Calculated properties

According to r2SCAN, the (11-22) surface of BiGeAsO6 [P312] has a surface energy per unit area of 0.78 J m⁻².

At the r2SCAN level, a (0001)-oriented surface of trigonal O5 Rb3 Re1 [P3̄, no. 147] shows a surface energy per unit area of 0.21 J m⁻².

According to r2SCAN, a (151)-oriented surface of orthorhombic B2 C1 Ni2 Sc1 [Cmcm, no. 63] (treated as non-magnetic) has a surface energy per unit area of 1.84 J m⁻².

According to r²SCAN+rVV10, a (101̄3)-oriented surface of trigonal Nb5 Zr1 [P3̄m1, no. 164] has a surface energy per unit area of 2.38 J m⁻².

According to r²SCAN+rVV10, a (213̄4)-oriented surface of rhombohedral As1 P1 Sr1 Th1 [R3m, no. 160] has a surface energy per unit area of 1.16 J m⁻².

According to r²SCAN+rVV10, a (101)-oriented surface of tetragonal Be1 S3 Si1 [P4₂/mnm, no. 136] has a surface energy per unit area of 0.42 J m⁻².

At the r2SCAN level, the (100) surface of ZnGa2GeN4 [Pmn21] shows a surface energy per unit area of 1.93 J m⁻².

At the r2SCAN level, a (122̄)-oriented surface of monoclinic Ge4 Nd4 Pb1 Sn1 Zn12 [Pm, no. 6] shows a surface energy per unit area of 0.86 J m⁻².

At the r²SCAN+D3 level, a (011)-oriented surface of triclinic Hg1 O6 Sr2 Ta1 [P1̄, no. 2] (remark: perhaps lowered by a distortion) shows a surface energy per unit area of 0.98 J m⁻².

At the PBEsol level, a (112̄2)-oriented surface of hexagonal Cr3 N1 [P6₃22, no. 182] (treated as non-magnetic) shows a surface energy per unit area of 2.94 J m⁻².

At the r2SCAN level, a (011̄2)-oriented surface of rhombohedral Bi1 O3 Tb1 [R3c, no. 161] shows a surface energy per unit area of 0.77 J m⁻².

According to r2SCAN, the (100) surface of NiAlSi [P4/nmm] (no spin) has a surface energy per unit area of 1.66 J m⁻².

At the r2SCAN level, the (110) surface of MnFe2Co [F-43m] shows a surface energy per unit area of 2.22 J m⁻².

At the r2SCAN level, a (210)-oriented surface of tetragonal Nb2 Ta13 [P4₂/mnm, no. 136] shows a surface energy per unit area of 2.79 J m⁻².

At the r2SCAN level, a (011̄5)-oriented surface of rhombohedral Ga1 La1 O6 Pb1 Ti1 [R3, no. 146] shows a surface energy per unit area of 1.11 J m⁻².

At the r2SCAN level, a (001)-oriented surface of monoclinic Bi1 K1 P2 S6 [P2₁, no. 4] shows a surface energy per unit area of 0.19 J m⁻².

According to r²SCAN+rVV10, a (0001)-oriented surface of ilmenite ZnSnO₃ has a surface energy per unit area of 0.77 J m⁻².

At the r2SCAN level, a (110)-oriented surface of cubic Mg4 N12 O1 P6 [I4̄3m, no. 217] shows a surface energy per unit area of 2.18 J m⁻².

According to r2SCAN, the (20-21) surface of LuTaP2 [P63/mmc] has a surface energy per unit area of 1.74 J m⁻².

According to r2SCAN, a (0001)-oriented surface of trigonal Mo3 O12 Rb2 Te1 [P31c, no. 159] has a surface energy per unit area of 0.34 J m⁻².

According to r2SCAN, the (100) surface of CdSc2O4 [Pnma] has a surface energy per unit area of 1.14 J m⁻².

At the r²SCAN+rVV10 level, a (110)-oriented surface of tetragonal Al1 Bi1 S4 Zn1 [P4/nnc, no. 126] shows a surface energy per unit area of 0.45 J m⁻².

According to r2SCAN, a (0001)-oriented surface of rhombohedral B11 Mg6 N2 [R3̄m, no. 166] has a surface energy per unit area of 1.59 J m⁻².

At the r²SCAN+rVV10 level, a (213̄1)-oriented surface of rhombohedral Ga8 Ge15 Sr4 [R3, no. 146] (remark: perhaps lowered by a distortion) shows a surface energy per unit area of 0.99 J m⁻².

At the r2SCAN level, the (11-1) surface of IrV2O6 [P21/c] shows a surface energy per unit area of 0.77 J m⁻².

According to r2SCAN, a (001)-oriented surface of olivine-type LiLuSiO₄ has a surface energy per unit area of 1.19 J m⁻².

At the r2SCAN level, the (0001) surface of MgMoN2 [P63/mmc] shows a surface energy per unit area of 2.73 J m⁻².

According to r²SCAN+rVV10, a (100)-oriented surface of orthorhombic Bi1 Ca8 Li2 Na2 O4 Sb3 [Pmmm, no. 47] has a surface energy per unit area of 1.13 J m⁻².

At the r2SCAN level, a (211)-oriented surface of cubic Rh3 V1 [Pm3̄m, no. 221] shows a surface energy per unit area of 2.77 J m⁻².

At the r2SCAN level, a (112̄0)-oriented surface of rhombohedral Al1 O3 Rh1 [R3c, no. 161] shows a surface energy per unit area of 2.32 J m⁻².

At the r²SCAN+rVV10 level, a (311)-oriented surface of monoclinic Be3 F4 H2 [C2, no. 5] shows a surface energy per unit area of 0.77 J m⁻².

According to r2SCAN, the (001) surface of CaIn4Pb5 [Cmmm] has a surface energy per unit area of 0.39 J m⁻².